Calculated properties

Q: What does PBEsol give for SrAlTcO6 (F-43m)?
A: The ε_inf is 7.50, the frequency of the lowest Γ-point optical mode is 86 cm-1, the wavenumber of the highest vibrational mode at the Brillouin zone center with TO–LO splitting is 875 cm-1 and the spectral width with ε′ < 0 between 770 and 1250 cm⁻¹ is 27 cm-1.

Task: estimate the HSE06 result for InGa4AsP4 (Imm2).
Answer: volume 22 Å³ per atom

Q: What does r²SCAN give for KLi2Pd2 (P4/nmm)?
A: The photon-energy span of the hyperbolic band is 0.00 eV, the C* is 4, the perceptual lightness L* is 76, the CIE a* is 0.00, the CIE 1976 colour parameter b* is 4 and the minimum plasma energy over polarizations is 3.78 eV.

Task: estimate the r²SCAN result for CaC6 (P63/mmc).
Answer: magnetic moment per atom 0.0 μB per atom

Q: What does r²SCAN give for wurtzstannite Cu2HgGeS4?
A: The ΔHf is -0.4 eV/atom.

Task: estimate the HSE06 result for K2SnH2S3 (P1).
Answer: theoretical smallest valence-to-conduction band separation at the same k-point 2.90 eV

Task: estimate the r²SCAN result for BaBr2Cl4 (I4/mmm).
Answer: volume 35 Å³ per atom

Q: What does r²SCAN give for AcAgSb2 (Imm2)?
A: The density is 8.32 g/cm3, the formation energy ΔEcp relative to the most competing phases is -64 meV/atom, the atomization energy per atom is 3.69 eV/atom and the electronic DOS g(EF) is 0.17 per eV per atom.

Q: What does r²SCAN give for WMo3C4 (P-6m2)?
A: The ΔHf is -0.2 eV/atom.

Q: What does r2SCAN+D4 give for VO2(OH) (Cc)?
A: The volume is 9 Å³ per atom.

Q: What does r2SCAN+rVV10 with independent particles and r2SCAN+rVV10's gap, where absorption reaches 1 per μm give for SbSI (P3m1)?
A: The optical absorption edge taken at α = 1 μm⁻¹ is 1.70 eV.

Task: estimate the PBEsol, harmonic result for Sc2MoC2N (P63/mmc) (at: M).
Answer: lowest Γ-point optical phonon frequency (PBEsol, negative if imaginary) 95 cm-1, GGA-PBEsol frequency of the top Gamma-point phonon excluding the LO shift 639 cm-1, PBEsol frequency of the softest cell-doubling mode (negative values denote imaginary modes) 50 cm-1, GGA-PBEsol frequency of the leading phonon instability (negative, 0 if absent) 0 cm-1, upper edge of the PBEsol phonon spectrum 667 cm-1 and average phonon frequency (PBEsol) 392 cm-1